With transition-state theory on HSE06-D3(BJ)//r2SCAN+rVV10, we obtain for MoO2Cl2 adsorbed on a full inhibitor layer of ethanol (bound by EtOH + OH* → C2H5O* + H2O; 4.7 per nm²), less one molecule per cell, on a-Ta2O5 (4.7 OH/nm²) (cell footprint 1.27 nm²) (remark: not checked against measurements; one patch of a glass that a learned potential made; the slab has a lower form; with estimated vibrations) an Arrhenius activation energy of molecular desorption at 400 °C of 0.98 eV, a log10(k_des/s⁻¹) for molecular desorption at 250 °C of 9.3, a log10(k_des/s⁻¹) for molecular desorption at 400 °C of 11.5 and a log10(k_des/s⁻¹) for molecular desorption at 550 °C of 12.8.

Calculations on butyl(dimethylamino)dimethylsilane adsorbed on bare TiN(100) (1.16 nm² cell) with transition-state theory on r2SCAN+rVV10 (remark: not checked against measurements; crowded by its periodic images) yield an Arrhenius activation energy of molecular desorption at 250 °C of 1.45 eV, a log10(A_des / s⁻¹) for molecular desorption at 250 °C of 20.5, a log10(k_des/s⁻¹) for molecular desorption at 150 °C of 3.2, a log10(k_des/s⁻¹) for molecular desorption at 250 °C of 6.5, a log10(k_des/s⁻¹) for molecular desorption at 350 °C of 8.7 and a log10(k_des/s⁻¹) for molecular desorption at 450 °C of 10.3.

Calculations on trichloro(cyclopentadienyl)hafnium adsorbed on a full inhibitor layer of bis(dimethylamino)dimethylsilane (bound by SiMe2(NMe2)2 + H* → SiC4H12N* + C2H7N; 1.7 per nm²), less one molecule per cell, on a-HfO2 (6.7 OH/nm²) (cell footprint 1.19 nm²) with transition-state theory on ωB97M-V//r2SCAN+rVV10 (remark: not checked against measurements; one patch of a glass that a learned potential made; with estimated vibrations) yield an Arrhenius activation energy of molecular desorption at 250 °C of 1.35 eV, a log10(k_des/s⁻¹) for molecular desorption at 150 °C of 3.7, a log10(k_des/s⁻¹) for molecular desorption at 250 °C of 6.8 and a log10(k_des/s⁻¹) for molecular desorption at 350 °C of 8.9.

With transition-state theory on HSE06-D3(BJ)//r2SCAN+rVV10, we obtain for 1,2,4-triazole adsorbed on amorphous SiO2 with a methylated surface, used as a model of SiOCH, having 2.8 Si-CH3 and 1.4 OH per square nanometer (cell footprint 1.45 nm²) (remark: not checked against measurements; one patch of a glass that a learned potential made; the slab may have a lower form) an Arrhenius activation energy of molecular desorption at 250 °C of 0.94 eV, a log10(k_des/s⁻¹) for molecular desorption at 150 °C of 6.0, a log10(k_des/s⁻¹) for molecular desorption at 250 °C of 8.2, a log10(k_des/s⁻¹) for molecular desorption at 350 °C of 9.6 and a log10(k_des/s⁻¹) for molecular desorption at 450 °C of 10.7.

Calculations on WCl5 adsorbed on a full inhibitor layer of bis(dimethylamino)dimethylsilane (bound by SiMe2(NMe2)2 + H* → SiC4H12N* + C2H7N; 1.8 per nm²) on a-Al2O3 (7.2 OH/nm²) (cell footprint 1.11 nm²) with transition-state theory on r2SCAN+rVV10 (remark: not checked against measurements; it binds more strongly between the inhibitors; one patch of a glass that a learned potential made; rates may be too high at low temperature; the slab has a lower form; with estimated vibrations) yield an Arrhenius activation energy of molecular desorption at 400 °C of 0.79 eV, a log10(A_des / s⁻¹) for molecular desorption at 400 °C of 18.1, a log10(k_des/s⁻¹) for molecular desorption at 250 °C of 10.5 and a log10(k_des/s⁻¹) for molecular desorption at 400 °C of 12.2.

With transition-state theory on optB88-vdW//r2SCAN+rVV10, we obtain for MoCl5 adsorbed on a full inhibitor layer of butanal (bound by butanal → C4H7O* + ½ H2; 5.9 per nm²), less one molecule per cell, on Mo (110), bare (cell footprint 1.54 nm²) (remark: not checked against measurements; each molecule is taken to wait as the bound ion; the adsorbed precursor is ionized, so this holds only at about one per cell; with estimated vibrations) an Arrhenius activation energy of molecular desorption at 400 °C of 1.52 eV, a log10(k_des/s⁻¹) for molecular desorption at 250 °C of 2.2, a log10(k_des/s⁻¹) for molecular desorption at 400 °C of 5.5 and a log10(k_des/s⁻¹) for molecular desorption at 550 °C of 7.5.

With transition-state theory on rev-vdW-DF2//r2SCAN+rVV10, we obtain for ZrCl4 adsorbed on bare W(110) (1.13 nm² cell) (remark: this method missed its lab check on desorption; the adsorbed molecule has a nearly broken bond) an Arrhenius activation energy of molecular desorption at 250 °C of 2.92 eV, a log10(k_des/s⁻¹) for molecular desorption at 150 °C of -17.2, a log10(k_des/s⁻¹) for molecular desorption at 250 °C of -10.5, a log10(k_des/s⁻¹) for molecular desorption at 350 °C of -6.0 and a log10(k_des/s⁻¹) for molecular desorption at 450 °C of -2.8.

With transition-state theory on r2SCAN+rVV10, we obtain for (3-aminopropyl)triethoxysilane adsorbed on Ru (0001), bare (cell footprint 1.01 nm²) (remark: crowded by its periodic images) an Arrhenius activation energy of molecular desorption at 250 °C of 2.63 eV, a log10(A_des / s⁻¹) for molecular desorption at 250 °C of 20.6, a log10(k_des/s⁻¹) for molecular desorption at 150 °C of -10.8, a log10(k_des/s⁻¹) for molecular desorption at 250 °C of -4.7, a log10(k_des/s⁻¹) for molecular desorption at 350 °C of -0.7 and a log10(k_des/s⁻¹) for molecular desorption at 450 °C of 2.2.